Computed values

* AuCu2Mg (F222): PET-MAD-S 1.6 (machine-learned potential) bulk modulus 106 GPa